* YAgS2 [C2]: r2SCAN meta-GGA lattice parameter a 6.834 Å, lattice parameter b 4.068 Å, unit cell dimension c 6.509 Å, theoretical density 4.873 g/cm3, mean NN distance 2.650 Å, angle β between the conventional lattice vectors a and c 100.7 °
* Y6Ru5Ag [Immm], (001) surface, 7.2 Å film: r2SCAN meta-GGA vacuum work function 3.80 eV
* Ru2BiO6 (11-20) [P-31m], thickness t = 5.2 Å: PBEsol+DMFT largest persistent d-electron local moment in the paramagnet 0.926 μB, maximum equal-time d-shell moment 1.787 μB, m*/m_band 2.087
* MgSc2Ru4Al [P4/mmm], Sn substituting for Al, 1 in 4: HSE03 N(E) within ~0.4 eV of E_F 0.756 states/eV per atom
* Ca2Ir3Si [R-3m]: HSE06 hybrid DFT N(E) within ~0.4 eV of E_F 0.409 states/eV per atom
* Sc5Pd4Zn (110) [P4/mmm], thickness t = 9.2 Å: GGA-PBEsol vacuum work function 3.65 eV
* Ti3AuH3 [Pm-3n], W substituting for Ti, 1 in 12: WC (remark: doubtful: it includes the strain energy of another functional's geometry) substitution energy E_sub 1.63 eV
* Sr2AuN (11-20) [R-3m], thickness t = 7.6 Å: PET-OMAD-S (machine-learned potential) γ_surf 0.67 J m⁻²
* Sr4RuFe3O12 [P4/mmm], neutral interstitial B, simulation box of 40 atoms: MS1 N(E) within ~0.4 eV of E_F 0.161 states/eV per atom, spin polarisation near the Fermi level -37.27 %, total magnetization of the cell 28.88 μB, maximum spin magnetic moment on a single atom 3.951 μB
* CsCuS [Cmcm]: HSE06 hybrid DFT lattice parameter a 5.366 Å, lattice parameter b 14.95 Å, unit cell dimension c 5.192 Å, theoretical density 3.645 g/cm3, mean NN distance 2.613 Å, shortest nearest-neighbor distance 2.158 Å
* Sr3Pd7In2 [R-3m]: r2SCAN meta-GGA lattice parameter a 5.745 Å, unit cell dimension c 26.12 Å
* TiNbWN3 [P3m1], neutral Ti-on-W antisite defect, 24-atom cell, chemical potentials of the pure elements: DFT-LDA (remark: doubtful: it includes the strain energy of another functional's geometry) formation energy E_f -2.82 eV
* Cu2SiS3 [Cmc21], Fe substitutional on Si, 1 of 6 replaced: GGA-PBEsol total magnetization of the cell 3.993 μB, maximum spin magnetic moment on a single atom 2.881 μB
* Ti6ZnAs2 [P-62m]: MACE-MPA-0 (machine-learned potential) enthalpy of formation -0.57 eV atom⁻¹
* Rb2AsSnH [P21/m]: GGA-PBEsol enthalpy of formation -0.32 eV atom⁻¹
* MnIrPtGa [I-4m2]: r2SCAN meta-GGA N(E) within ~0.4 eV of E_F 0.237 states/eV per atom, maximum spin magnetic moment on a single atom 3.939 μB